We ran PBEsol ΔSCF on r2SCAN+rVV10 geometries on an F atom (bonded to Hf of the surface) of reacted CF2 (split into CF (on Hf and O) and F (on Hf)) on bare (-111) surface of monoclinic HfO<sub>2</sub> (coverage 0.76 per nm²) (remark: not checked against measurements; other products may be lower) and found that its core-level F 1s binding-energy shift (relative to F bonded to C in gaseous CF2) is -6.54 eV.